TaNbN2 in P-6m2, Bi substituting for Ta, 1 in 9 | r²SCAN+SOC | near-Fermi-level density of states (DOS, window half-width ≈ 0.4 eV) 0.172 states/eV per atom
Be2Ta in No. 227, point defect Mo_Ta, 1 in 8 | r2SCAN | cell parameter a 6.484 Å | mean dopant–neighbour distance over the 16 closest atoms 2.697 Å | relative change in volume per atom -1.202 %
CuPt-ordered InGaSb2 in R3m | PBE | formation enthalpy -0.1 eV/atom
Li3In in Fm-3m, (110) surface, 7.0 Å film | PBE | surface energy 0.6 J/m²
Hg2ZnCdTe4 in I-42m | PBE | formation enthalpy -0.3 eV/atom
VTiGe2(100) in No. 71, 7.1 Å film | PBE | near-Fermi-level density of states (DOS, window half-width ≈ 0.2 eV) 1.072 states/eV per atom
rock salt gallium nitride(001), 12.8 Å film | PET-OMat-S (machine-learned potential) | surface energy 0.8 J/m²
Pb4SSe2Te in No. 8 | MACE-MPA-0 (machine-learned potential) (remark: doubtful: it includes the strain energy of another functional's geometry) | formation enthalpy -0.5 eV/atom